{"formula": "clean MgO(100) slab", "case": "C atom (bonded to 3 H and N; one of 8 alike) of intact adsorbed Hf(NMe2)4, at a coverage of 0.71/nm²", "xc": "r2SCAN ΔSCF on r2SCAN+rVV10 geometries", "remark": "not checked against measurements", "carbon 1s core-electron binding-energy shift relative to C bonded to 3 H and N in gaseous Hf(NMe2)4, averaged over 8 such atoms [eV]": -0.89, "initial-state component of the C 1s core-level shift (CLS) with respect to C bonded to 3 H and N in the free Hf(NMe2)4 molecule, averaged over the 8 such atoms [eV]": 0.02, "C 1s CLS final-state contribution (ref. C bonded to 3 H and N, gaseous Hf(NMe2)4, mean over 8 such atoms) [eV]": -0.91}
{"formula": "the aqueous cleavage of the Si-O bond of Si(OH)3-OSi(OH)3 (a cluster model of SiO2) by H3PO4 with H3O⁺", "case": "3 further explicit waters, etchant at 1 mol/L, its parts already together, associative path", "xc": "ωB97M-V/SMD//B3LYP-D4", "remark": "this method missed its lab check", "ΔE_elec of the reactant complex vs. separated reactants [kJ mol⁻¹]": -71.2, "electronic energy of TS1 (Si–O bond formation and H transfer) relative to the separated reactants [kJ mol⁻¹]": -21.4, "electronic energy of the second transition state (Si–O bond breaking with 2 hydrogen transfers) with respect to the isolated reactants [kJ mol⁻¹]": -5.8}
{"formula": "Si at the Σ = 19 (331)[1-10] symmetric tilt boundary in face-centered cubic Al", "case": "replacing Al, 2.88 solute atoms per nm²", "xc": "PBEsol + Landauer transport", "remark": "the same calculation in r2SCAN missed its lab check on pure metals' clean boundaries; may not be converged", "RA_doped − RA_clean [fΩ m²]": 0.007, "resistance–area product (RA) [fΩ m²]": 0.346, "1 − T̄ (T̄ = mean electron transmission probability) [%]": 33.5, "areal Landauer conductance [×10¹⁵ S/m²]": 0.9691}
{"formula": "Zn(C2H5)2* + WCl5* → Zn(C2H5)2Cl* + WCl4* on W(110)", "xc": "harmonic transition-state theory on rev-vdW-DF2", "remark": "this method missed its lab check on barriers; a bond is so stretched that an adsorbate may be little more than its pieces; only an estimate, as no saddle converged", "log10(k_rev/s⁻¹) at 300 °C, per site at unit coverages": 13.1}
{"formula": "bare Ir(111)", "case": "band of the symmetric Ir-N stretch of N bonded to two C and two Ir (mixed with the motion of the slab's own bonds; one mode per cell) at the reacting site before the step NMe2* + H* → HNMe2 (earlier: HNMe2 dissociates at a bond to H), 1.0 nm² cell", "xc": "r2SCAN+rVV10", "remark": "such values missed their lab check in r2SCAN+rVV10", "ν̃_harm [1/cm]": 315, "harmonic wavenumber after deuteration (H → D) [1/cm]": 288}
{"formula": "diamond (carbon)", "case": "N substitutional adjacent to a Sn substitutional (N_{C}–Sn_{C}), net charge 0, electron spin 1/2, roughly Cs local symmetry", "xc": "DD-PBE0 on HSE06 geometries", "total carbon spin population [electrons]": 0.80, "total nitrogen spin population [electrons]": 0.19, "total tin spin population [electrons]": 0.01}
{"formula": "trigonal Al3Ni2", "sg": "P-3m1", "case": "Ru diffusion via vacancies, on the Ni sublattice, in a pair with one Ni vacancy", "xc": "PBEsol on r2SCAN geometries", "remark": "the same calculation in r2SCAN missed its lab check; the whole cell distorts, so it may depend on the cell's size", "extrinsic diffusion activation energy (fixed vacancy concentration) [eV]": 2.52}
{"formula": "amorphous gallium zinc oxide with an atomic Ga:Zn ratio of 1:5", "case": "O atom (bonded to 4 Zn; 3.66 Å from the defect) at interstitial H (charge -1; as a hydroxyl; nearest metals Zn at 2.2 Å, Zn at 2.3 Å, Zn at 2.3 Å, Zn at 2.4 Å and Zn at 2.5 Å)", "xc": "HSE06 on r2SCAN geometries", "remark": "such values missed their lab check; a learned potential made the glass; it may ionize in a larger cell; metals trap two of the electrons, and in HSE06 such forms are almost never as stable as charge +1", "¹⁷O quadrupolar coupling constant C_Q [MHz]": 2.08}
{"formula": "a-InGaZnO4 obtained at a quenching rate of 3 K ps⁻¹", "case": "In atom (neighbours O at 2.05, 2.07, 2.18, 2.29 and 2.31 Å; nearest metal Ga at 3.11 Å; 2.08 Å from the defect) at an O vacancy holding one H (charge 0; as H on metal; the missing O was bonded to 1 In, 1 Ga and 2 Zn; nearest metals Ga at 2.0 Å, In at 2.1 Å, Zn at 2.1 Å, Ga at 2.9 Å and Zn at 3.3 Å)", "xc": "HSE06 on r2SCAN geometries", "remark": "not checked against measurements; a learned potential made the glass; this method's Ga and In couplings were 30 to 70% too small in two measured radicals; the isotropic part lacks core polarization; this form is never the stable one in HSE06", "¹¹⁵In isotropic hyperfine coupling constant [MHz]": 711, "¹¹⁵In hyperfine interaction along the principal axis of weakest coupling [MHz]": 664, "A_mid(¹¹⁵In) (hyperfine principal value of intermediate magnitude) [MHz]": 669, "largest-magnitude eigenvalue of the In-115 hyperfine matrix [MHz]": 798}
{"formula": "180° domain wall parallel to (21-30) in CuBr (wurtzite, P6_3mc)", "case": "IDB* inversion domain boundary, kinks every 2½ unit cells, wall step by motion of these kinks, biaxial strain of -3% normal to the c axis", "xc": "DFT-PBEsol", "remark": "not checked against measurements", "polarisation change across the domain wall [μC/cm²]": 68.8}
{"formula": "hydroxylated monoclinic ZrO2(-111), with 4.5 bridging OH per nm²", "case": "C atom (bonded to H, N and C) of intact adsorbed pyrrole, coverage 0.75 per nm²", "xc": "r2SCAN+rVV10", "C–H bond length [Å]": 1.08, "C–N bond length [Å]": 1.36, "r(C-C) [Å]": 1.38, "vertical distance above the highest heavy atom of the adsorbate-free surface [Å]": 2.1}
{"formula": "bare A face of GaAs(111) reconstructed with 2×2 periodicity", "case": "neutral Sb atom on As's site, 1.66 nm² simulation cell", "xc": "ωB97M-V//r2SCAN+rVV10", "remark": "r2SCAN+rVV10 missed its lab check", "segregation energy from the sixth atomic layer to the second atomic layer (a fourfold site), negative if favourable [eV]": -0.17, "segregation energy L6 → L2 (3-fold), negative = favourable [eV]": -0.13, "segregation energy to the 4th atomic layer from the 6th (negative = energetically favored) [eV]": -0.06}
{"formula": "Ru", "sg": "P63/mmc", "case": "randomly placed Zr atoms on Ru sites, 12.0 per 100 lattice sites", "xc": "r2SCAN on PBEsol geometries", "N(E_F) [states/(eV atom)]": 0.81}
{"formula": "ZnO in the NaCl (B1) structure containing 4.17% lithium and 4.17% scandium on the metal sites", "case": "fully relaxed, single Zn44Li2Sc2O48 SQS", "xc": "HSE06 on r2SCAN+rVV10 geometries", "remark": "not checked against measurements", "VBO vs. wurtzite phase, anion-site alignment [eV]": -0.02, "ΔCBM vs. wurtzite, anion alignment [eV]": 0.31}
{"formula": "cubic AlOs", "sg": "Pm-3m", "case": "K diffusion via vacancies, Al-site species + V_Al pair, chemical-potential range cut off by elemental precipitation or spontaneous vacancies, stability against other compounds not imposed", "xc": "optB86b-vdW on r2SCAN geometries", "remark": "the same calculation in r2SCAN missed its lab check; diffusion in real samples may be far faster", "activation energy of diffusion with equilibrium vacancies, Os-rich [eV]": 4.38, "activation energy of diffusion with equilibrium vacancies, Al-rich [eV]": 5.12}
{"formula": "reaction Rh(hfac)(CO)2* → Rh(CO)2* + hfac* on Rh(111) precovered with 5.7 NH per nm²", "case": "1.57 nm² cell, hfac: hexafluoroacetylacetonate", "xc": "optB88-vdW//rev-vdW-DF2", "remark": "the same calculation in rev-vdW-DF2 missed its lab check on clean surfaces' barriers; the barrier may be too high, as the path starts above the reactants' lowest state", "forward barrier E_a,fwd, referenced to the adsorbed reactant [eV]": 2.51, "apparent activation barrier, referenced to the gas-phase reactant [eV]": -0.43, "transition-state energy relative to that on the clean surface, both referenced to the gas phase [eV]": 2.09}
{"formula": "the reaction TiCpCl3* → TiCpCl2* + Cl* on Al-terminated γ-TiAl(110) precovered with 7.3 CH3 per nm²", "case": "1.37 nm² cell", "xc": "harmonic transition-state theory on r2SCAN+rVV10//rev-vdW-DF2", "remark": "the same calculation in rev-vdW-DF2 missed its lab check on clean surfaces' barriers; the surface itself rearranges; the energy of spin polarization is rev-vdW-DF2's; the layer rearranges into a lower form than its reference; counts from the reactant's rearranged layer; the slab's lower magnetic state isn't used; may be too fast, as any rise to the separated fragments isn't counted", "log10(k_1/s⁻¹), forward step, T = 200 °C": -0.9, "log10(k_1/s⁻¹), forward step, T = 300 °C": 1.3, "log10(k_1/s⁻¹), forward step, T = 400 °C": 2.9}
{"formula": "β-Si3N4", "sg": "P63/m", "case": "vacancy of N next to interstitial H, on the N site with 3 Si neighbours at a mean 1.74 Å, net spin 0 μB at charge -2 and 1 μB at charge -3", "xc": "hybrid DFT (HSE06)", "remark": "such energies were too low in their lab check", "vertical optical transition energy for electron ionization at q = -3 [eV]": 1.25, "vertical photoluminescence energy for hole capture at charge -3 [eV]": 4.52}
{"formula": "orthorhombic Mo2C (dimolybdenum carbide)", "sg": "Pbcn", "case": "Re substituting for Mo (Re_{Mo})", "xc": "PBEsol on r2SCAN geometries", "remark": "not checked against measurements", "defect formation energy of dissolved Re, chemical potentials fixed by bulk Re and bulk Mo [eV]": 0.55}
{"formula": "bare cubic TaN(100), distorted", "case": "Si atom (bonded to O and 3 C) of intact adsorbed SiMe3(OMe), coverage 0.65 per nm²", "xc": "RPBE ΔSCF on r2SCAN+rVV10 geometries", "remark": "not checked against measurements; the thin slab distorts; the surface is metastable, as it has a lower form; the slab is probably too thin, so it may be 0.4 eV off; at best metastable, as a reacted form is lower; the hole is probably overscreened in this small cell", "core-level Si 2p3/2 binding-energy shift (relative to Si bonded to O and 3 C in gaseous SiMe3(OMe), after adding the adsorbate-free surface's work function) [eV]": -0.35}
{"formula": "V2AlC", "sg": "P63/mmc", "case": "Mn migration by the interstitial mechanism", "xc": "RPBE on r2SCAN geometries", "magnetic moment of Mn at the transition state [μB]": 2.21}
{"formula": "clean Pd(111)", "case": "surface Pd atom (bonded to 9 Pd, and to Hf of the adsorbate; level with the adsorbate-free surface's top heavy atom; one of 2 alike) beside intact adsorbed Hf(NMe2)4, at a coverage of 0.95/nm²", "xc": "r2SCAN ΔSCF on r2SCAN+rVV10 geometries", "remark": "its lab check passed, but had no case like this", "E_B(Pd 3d5/2) (E_F = 0, calibrated to one experimental line) [eV]": 335.35, "Pd 3d5/2 chemical shift referenced to the substrate's own Pd 3d5/2 line [eV]": 0.26, "initial-state contribution to the Pd 3d5/2 core-level shift relative to the substrate peak [eV]": -0.18, "ΔBE_final(Pd 3d5/2) vs. substrate peak [eV]": 0.44}
{"formula": "cubic BeTe (beryllium telluride)", "sg": "F-43m", "case": "under (111)[-1-12] shear, all other stress components relaxed", "xc": "DFT-PBEsol", "remark": "the same calculation in r2SCAN missed its lab check", "ideal shear strength (ISS) taken as the first peak in true stress [GPa]": 11.0}
{"formula": "P substituting for Si at the B20 CoSi(001)/O-terminated α-quartz SiO2(0001) coincidence interface", "case": "substitutional solute on the Si sublattice at 1.3 Å from the interfacial plane, 1.54 nm² per solute, 8:7 supercell matching, rotation 0°, in-plane strain in SiO2 of 2.9% and 1.8%", "xc": "DFT (r2SCAN)", "remark": "not checked against measurements; an idealized interface, with no sites tried inside the SiO2; the partner has distorted; r2SCAN probably overstates its magnetism; the host has moments that may be an artifact; the interface was relaxed in a higher electronic state", "segregation energy relative to a substitutional site in bulk CoSi (negative = favorable segregation) [eV]": -0.66}
{"formula": "single Cu adatom at a close-packed step of Ni(100)", "xc": "transition-state theory on RPBE", "remark": "the same calculation in r2SCAN+rVV10 missed its lab check on barriers", "terrace hopping rate per path at 25 °C [s⁻¹]": 22000, "terrace hopping rate per path at 100 °C [s⁻¹]": 960000, "terrace hopping rate per path at 250 °C [s⁻¹]": 7e+07, "terrace hopping rate per path at 400 °C [s⁻¹]": 7.6e+08}
{"formula": "reaction Al(CH3CH(CH2)CH3)* → Al* + CH3CH(CH2)CH3* on Al/Cu-terminated θ-CuAl2(101)", "xc": "rev-vdW-DF2", "remark": "this method puts whole depositions too far uphill", "reaction energy with each species adsorbed separately [eV]": 0.06}
{"formula": "intermediate in the aqueous oxidation of the Si-H bond of Si(OSiH3)2(SiH3)-H (a cluster model of silicon's native oxide) by H2O2 with HF", "case": "3 further explicit waters, etchant at 1 mol/L, its parts already together, multistep oxidation; at this point: adduct", "xc": "ωB97M-V/SMD//B3LYP-D4", "Si-H Wiberg bond order (bond to the leaving group)": 0.83, "central Si atomic charge (IAO) [e]": 1.19, "IAO charge on the leaving H [e]": -0.21}
{"formula": "transition state of the gas-phase ligand exchange TaH3Cp2 + AlCl3 → TaH3CpCl + AlCpCl2", "case": "step 2 of 2 on the singlet surface", "xc": "ωB97X-D3(BJ)", "imaginary frequency magnitude [1/cm]": 72, "Hirshfeld charge of the first reactant fragment [e]": 0.19}
{"formula": "wurtzite beryllium oxide", "case": "K substituting for Be (K_{Be})", "xc": "hybrid DFT (HSE06)", "distance between K and its nearest neighbor O in the +1 charge state [Å]": 2.11, "off-center distance of the K dopant, charge state +1 [Å]": 0.18, "distance between K and its nearest neighbor O in the 0 charge state [Å]": 2.08, "off-center distance of the K dopant, charge state 0 [Å]": 0.20, "distance between K and its nearest neighbor O in the -1 charge state [Å]": 2.16, "off-center distance of the K dopant, charge state -1 [Å]": 0.09}
{"formula": "near-interface O vacancy in Al2O3/Ge(001)", "case": "0.6 Å into a-Al2O3 from interface 2 (lower Ge(001)/a-Al2O3 interface), site bonded to 1 Al and 2 Ge", "xc": "hybrid DFT (HSE06)", "remark": "one site in one model; a metastable level; includes a wider rearrangement of the stack; not converged with the cell's size; this method missed its lab check", "(-1/-2) charge transition level above the Ge VBM [eV]": 0.20, "E_C − E_t (-1/-2, Ge) [eV]": 0.47, "(-1/-2) charge transition level above the a-Al2O3 VBM [eV]": 2.45, "trap level (-1/-2) below E_C of a-Al2O3 [eV]": 2.99}
{"formula": "Cu substituting for Si at the coincidence interface of tetragonal WSi2(110) with Si-terminated 3C-SiC(111)", "case": "one solute atom per 0.71 nm², matched at 4:9 surface cells, rotated by 0.2°, SiC strained by -1.7% and -2.5%", "xc": "DFT (r2SCAN)", "remark": "this method missed its lab check; an idealized interface, with no sites tried inside the SiC; includes a transfer of charge that parted faces wouldn't have", "effect of solute on work of separation, per solute atom, Rice-Wang (positive = cohesion-enhancing, negative = embrittling), SiC-side fracture surface carrying the solute [eV]": 0.50, "solute-induced change in the work of separation per unit area, with the solute left on the SiC fracture surface [J/m^2]": 0.11}
{"formula": "amorphous indium zinc oxide with an atomic In:Zn ratio of 2:1", "case": "O atom (bonded to 2 In and 2 Zn; 3.94 Å from the defect) at interstitial H (charge +1; as a hydroxyl; nearest metals In at 2.5 Å, In at 2.6 Å, Zn at 2.7 Å, In at 2.8 Å and Zn at 2.9 Å)", "xc": "LAK on r2SCAN geometries", "remark": "such values missed their lab check; a learned potential made the glass; the sign means little, as η is near 1", "¹⁷O quadrupolar coupling constant C_Q [MHz]": -1.99}